Computed values

HfGe2 [Cmcm], (001) surface, 9.4 Å film by r2SCAN+rVV10 → density of electronic states g(E) within roughly 0.2 eV on either side of the Fermi level 0.317 states/eV per atom
delafossite PdCoO$_2$ [R-3m], (11-20)-oriented surface, 4.2 Å thick by DFT (LDA) → density of electronic states g(E) within roughly 0.2 eV on either side of the Fermi level 0.926 states/eV per atom